{"formula": "Si dangling bond backed by two Si and one Ge near the interface of the HfO2/SiO2 stack on Si0.5Ge0.5(001) strained to Si", "case": "0.6 Å into the Si0.5Ge0.5 from interface 4, the lower (001) face of Si0.5Ge0.5 against SiO2, total charge +1, reaction: Si-H + H on an anion → bare Si + H2", "xc": "HISS", "remark": "one path at one site in one model; the same calculation in HSE06 missed its lab check", "reverse barrier [eV]": 0.33}
{"formula": "a Si dangling bond (backed by two Si and one O) near the interface of HfO2/SiO2 on Si(001) (model 2)", "case": "0.5 Å into the Si from interface 1, the upper (001) face of Si against SiO2, total charge -1, reaction: Si-H + H in a bond of the channel → bare Si + H2", "xc": "HSE06", "remark": "one path at one site in one model; the bonds that change differ from those named; an end point may not be fully relaxed; the products have a lower arrangement; this method missed its lab check", "reverse barrier [eV]": 1.01}
{"formula": "Si(100)-(2×1), with one Cl on each dimer atom", "case": "etch step (*O)2(*SiCl)SiCl + Cl(g) → (*O)2SiCl2 + *SiCl• (Cl• breaking the Si-Si dimer bond; O inserted in two of its back bonds), 1.18 nm² cell", "xc": "r2SCAN+rVV10", "remark": "this method missed its lab check on barriers; a lower path may exist; its electronic state is in doubt; semilocal DFT tends to lower or remove radicals' barriers", "reverse barrier [eV]": 2.15}
{"formula": "otherwise H-passivated Ge(110) surface", "case": "reaction Si2H5* + H* → SiH2* + SiH4(g) (elimination from an adsorbed fragment; the group's SiH3 leaves with the other site's H) at two bonded surface atoms (Ge-Si2H5 and Ge-H), cell cross-section 1.36 nm² parallel to the surface", "xc": "r2SCAN+rVV10", "remark": "not checked against measurements; other bonds change too", "reverse barrier (from the adsorbed products) [eV]": 0.70}
{"formula": "clean InAs(111)B(2×2) slab", "case": "reaction Ga(C2H5)3(g) → Ga(C2H5)2* + C2H5* (dissociative adsorption) at two atoms of one trimer (bare As and bare As), cell cross-section 1.92 nm² parallel to the surface", "xc": "rev-vdW-DF2//r2SCAN+rVV10", "remark": "r2SCAN+rVV10 missed its lab check on barriers; other bonds change too", "reverse barrier [eV]": 0.66}
{"formula": "Nb(110) with a terrace Cl density of 4.9 per nm²", "case": "etch step *NbOCl + *Cl → NbOCl2(g) (the Nb is an adatom, and takes Cl from the terrace), simulation cell with a 1.23 nm² cross-section parallel to the surface", "xc": "RPBE//r2SCAN+rVV10", "remark": "not checked against measurements; the saddle may be that of another motion", "reverse barrier (from the adsorbed products) [eV]": 0.12}
{"formula": "amorphous Si2N2O with 1.7 NH2, 3.4 OH and 3.4 NH per nm²", "case": "etch step (*O)SiF3 + HCl(g) → *OH + SiClF3(g) (HCl breaking the last Si-O back bond; once the site has reacted with 2 HF; the site also has a dative bond to *NH2), at the Si that starts bonded to F at 1.64, F at 1.64, F at 1.67, N at 1.75 and O at 1.77 Å, whose 1.77 Å bond breaks, 1.18 nm² cell", "xc": "r2SCAN+rVV10", "remark": "this method missed its lab check on barriers; a higher saddle may lie on the way; its edge-sharing tetrahedra may be unusually reactive; one patch of a glass that a learned potential made; one site of one small amorphous model; the by-product is still bonded; the reference surface relaxed to a lower form; the surface is metastable, as it has a lower form", "reverse barrier (from the adsorbed products) [eV]": 1.87}